Computed values

* C49 TiSi₂(001) surface [Cmcm], 3.6 Å thick film: GGA-PBE work function φ 4.32 eV; vs measured: TiSi2 (Fddd): work function = 3.95 eV
* ordered Pt₂Ge₀.₅Si₀.₅(100) surface [C2/m], 6.6 Å thick film: r2SCAN+SOC work function φ 5.03 eV
* Au₃Ag(010) surface [C2/m], 8.6 Å thick film: GGA-PBEsol work function φ 4.89 eV
* BiSb3Se6, Sn substituting for Sb (site 1 of 3) in a sheet, 1 in 6: rev-vdW-DF2 (remark: doubtful) work function φ 5.41 eV